Nb2V2W3 (Cm, monoclinic) / PET-MAD-S 1.6 (machine-learned potential) / energy relative to the composition-weighted average of V4W3 and Nb4W3 in their R-3m forms 47.05 meV/atom